Calculated properties

wurtzite gallium(III) nitride (P63mc, No. 186), (Be(Ga)–P(N)) defect complex, charge -1, atom: P with 1 Be at 2.08 Å and 3 Ga at 2.20 to 2.21 Å, part of the defect
functional: HSE06 ΔSCF on r2SCAN geometries
remark: such values missed their lab check, which had only other elements
ΔE_B(P 2p) relative to P_Ga (q = +2): -7.13 eV

cubic indium(III) phosphide (F-43m, No. 216), point defect Se(P), charge +1, atom: P with 4 In at 2.53 to 2.57 Å, 4.2 Å from the defect
functional: HSE06 ΔSCF on r2SCAN geometries
remark: such values missed their lab check, which had only other elements; one k-point can split like atoms by about 0.3 eV
ΔBE(P 2p) vs. defect-free bulk: 0.29 eV

cubic gallium(III) phosphide, (Cd(Ga)–V(P)) defect complex, charge -2, atom: P with 3 Ga at 2.32 to 2.33 Å and 1 Cd at 2.59 Å, 2.6 Å from the defect
functional: HSE06 ΔSCF on r2SCAN geometries
remark: such values missed their lab check, which had only other elements; one k-point can split like atoms by about 0.3 eV
ΔBE(P 2p) vs. defect-free bulk: -1.05 eV